Computed values

r2SCAN run on VPt8 (I4/mmm), (110) surface, 5.9 Å film finished: ⟨d_NN⟩ = 2.668 Å, film thickness measured between the outermost atomic centers = 3.790 Å, minimum nearest-neighbour distance = 2.666 Å
r2SCAN run on tetragonal Mo₄VGeSi₂ (I4/mcm, no. 140), (101) face, 4.3 Å thick finished: ⟨d_NN⟩ = 2.485 Å, film thickness measured between the outermost atomic centers = 3.103 Å, minimum nearest-neighbour distance = 2.357 Å
r2SCAN run on orthorhombic PdHfSi₂ (Pmc2₁, no. 26), (010) face, 13.9 Å thick finished: ⟨d_NN⟩ = 2.535 Å, film thickness measured between the outermost atomic centers = 12.90 Å, minimum nearest-neighbour distance = 2.444 Å
r2SCAN run on orthorhombic Ti₃C₂N (Immm, no. 71), (010) face, 10.6 Å thick finished: ⟨d_NN⟩ = 2.079 Å, film thickness measured between the outermost atomic centers = 8.617 Å, minimum nearest-neighbour distance = 1.999 Å